DFT results

CoPt2Ni (P4/mmm) was studied in OFR2, where its average DOS within approximately ±0.2 eV of the Fermi level equals 1.115 states/eV per atom, its average electron speed at the Fermi level equals 3.552 10⁵ m/s, its DOS spin polarization near EF equals -53.22 % and its maximum spin magnetic moment on a single atom equals 1.945 μB.
Within HISS, SrCa4Mg (P4/mmm) is found to have an average DOS within approximately ±0.2 eV of the Fermi level of 0.782 states/eV per atom.
Hf2Ir2Co2InSn (P-4m2) was studied in GGA-PBEsol, where its average DOS within approximately ±0.2 eV of the Fermi level equals 0.437 states/eV per atom, its DOS spin polarization near EF equals 23.55 % and its maximum spin magnetic moment on a single atom equals 1.220 μB.
Cr2PdTe6 (P-31m) (+1% uniaxial strain along [11-20]) was studied in OFR2, where its average DOS within approximately ±0.2 eV of the Fermi level equals 0.416 states/eV per atom, its DOS spin polarization near EF equals 29.70 % and its maximum spin magnetic moment on a single atom equals 2.877 μB.
Within DFT-LDA, SrAg3 (Pmmn) is found to have an average DOS within approximately ±0.2 eV of the Fermi level of 0.348 states/eV per atom and a total energy with respect to the R-3m structure of -10.80 meV per atom.
MoS2 (molybdenum disulphide) (P6_3mc) was studied in rev-vdW-DF2, where its average DOS within approximately ±0.2 eV of the Fermi level equals 0.411 states/eV per atom.
CuZnGaO3 (P3m1) was studied in optB88-vdW, where its average DOS within approximately ±0.2 eV of the Fermi level equals 0.772 states/eV per atom.
Within mBEEF, Al5N3PAs (R3m) is found to have an average DOS within approximately ±0.2 eV of the Fermi level of 0.085 states/eV per atom.